DFT results

ωB97M-V/SMD//B3LYP-D4 predicts that the third transition state in the aqueous cleavage of the B-N bond of B(OH)2-NHB(NH2)2 (a cluster model of boron nitride) by HF2⁻ (3 further explicit waters, etchant at 1 mol/L, associative path; at this point: B-N breaks) has a Wiberg bond order (WBO) of the boron–nitrogen bond to the leaving group of 0.17, an IAO atomic charge at the B centre of 0.99 e and an IAO charge q(N) of the leaving atom of -0.82 e.